When LiBaIrH6 (F-43m) is calculated with PET-MAD-S 1.6 (machine-learned potential) (remark: without LO-TO splitting), the top zone-centre optical mode is 2017 cm-1.